reaction of HBr with InCl2(H2O)–PH2 (model compound for InP) that cleaves the In–P linkage in aqueous solution, 3 further explicit waters, etchant at 1 mol/L, its parts already together, a path on which the metal first binds the new group
functional: PBE0-D3(BJ)/SMD//B3LYP-D4
remark: this method missed its lab check; includes the metal's uptake of water; the metal may hold too few waters
Gibbs energy change ΔG for forming the prereaction complex from the separated reactants at 25 °C: 10.1 kJ/mol
Gibbs free energy of the first transition state (In-Br bond formation) relative to the separated reactants at 25 °C: 24.1 kJ/mol
G(first intermediate) − G(separated reactants) at 25 °C (intermediate with the bond intact and a new non-water group on the metal): -20.8 kJ/mol
free energy of the hydrogen-transfer transition state TS2 with respect to the isolated reactants at 25 °C: 20.2 kJ/mol
ΔG of the second intermediate vs. separated reactants (bond intact, new ligand other than H2O on the metal, 25 °C): -12.2 kJ/mol
Gibbs energy ΔG of the In–P bond-breaking transition state TS3 at 25 °C referenced to infinitely separated reactants: -0.2 kJ/mol

wet-etch reaction in which liquid water breaks the Si-Si bond of silicon modeled as a SiH2(OH)-SiH2SiH3 cluster, 3 further explicit waters, in pure water, direct path with no adduct
functional: r²SCAN-D4/SMD//B3LYP-D4
remark: this method missed its lab check
Gibbs energy change ΔG for forming the prereaction complex from the separated reactants at 25 °C: 10.9 kJ/mol
free-energy barrier from the infinitely separated reactants to the first TS at 25 °C (Si–O bond formation, Si–Si bond rupture and H transfer): 89.2 kJ/mol
G(intermediate) − G(separated reactants) at 25 °C (bond broken, new group on the center): 58.1 kJ/mol
ΔG‡ of TS2 (2 H transfers) measured from the separated reactants at 25 °C: 56.0 kJ/mol
Gibbs free energy of the product complex relative to the separated reactants at 25 °C: -79.0 kJ/mol

the aqueous cleavage of the Ga-O bond of Ga(OH)2(H2O)-OGa(OH)2(H2O) (a cluster model of Ga2O3) by water (helped by NH3), 3 further explicit waters, etchant at 1 mol/L, hydrolysis
functional: ωB97M-V/SMD//B3LYP-D4
remark: this method missed its lab check; includes the metal's uptake of water; the metal may hold too few waters; forms with a further bridge, which can be much lower, were left out
Gibbs energy change ΔG for forming the prereaction complex from the separated reactants at 25 °C: -25.0 kJ/mol
G(TS) − ΣG(isolated reactants) for Ga–O bond cleavage at 25 °C: 6.9 kJ/mol
Gibbs free energy of the product complex relative to the separated reactants at 25 °C: -10.4 kJ/mol

aqueous cleavage of the Si-N bond of Si(OH)3-NHSiH3 (a cluster model of silicon nitride) by water (helped by NH4⁺), 3 further explicit waters, etchant at 1 mol/L, associative path
functional: ωB97M-V/C-PCM//B3LYP-D4
remark: this method missed its lab check
Gibbs energy change ΔG for forming the prereaction complex from the separated reactants at 25 °C: 20.6 kJ/mol
Gibbs energy of activation for TS1 measured from the separated reactants (Si-O formation and H transfer, 25 °C): 74.7 kJ/mol
Gibbs energy change from the separated reactants to the first intermediate (adduct) at 25 °C: 67.4 kJ/mol
ΔG‡ of TS2 (2 H transfers) measured from the separated reactants at 25 °C: 68.1 kJ/mol
ΔG of the second intermediate vs. separated reactants (adduct, 25 °C): 30.1 kJ/mol
Gibbs energy ΔG of the Si–N bond-breaking transition state TS3 at 25 °C referenced to infinitely separated reactants: 35.3 kJ/mol